compound  case  theory  In(central)–P(leaving) bond length [Å]  magnitude of the unstable-mode frequency [cm⁻¹]
1st TS of In-P scission in InP wet etching (etchant HF, water solvent, cluster model InCl2(H2O)-PH2)  3 further explicit waters, etchant at 1 mol/L, a path on which the metal first binds the new group; at this point: H transfer  B3LYP-D4/C-PCM  2.583  678